| compound | space group | functional | bulk modulus [GPa] |
|---|---|---|---|
| BiFrPb | Imm2 | PBEsol | 12 |
| AsGeMgSb | I2$_1$2$_1$2$_1$ | HSE06 | 51 |